DFT results

| crystal | case | theory | remark | intensity-weighted average harmonic wavenumber [1/cm] |
|---|---|---|---|---|
| α-cristobalite SiO2(101) surface with 4.9 NH2/nm² | band of the rock of CH3 bonded to C (mixed with the C-C stretch of CH3 bonded to C; the 2nd highest in wavenumber of 3 such; 3 modes per cell) at the reacting site after the step N-H* + Hf(NEtMe)4 → N-Hf(NEtMe)3* + HNEtMe, 1.6 nm² cell | r2SCAN+rVV10 | such values missed their lab check in r2SCAN+rVV10; one of several forms of this termination; the product may have lower forms | 1072 |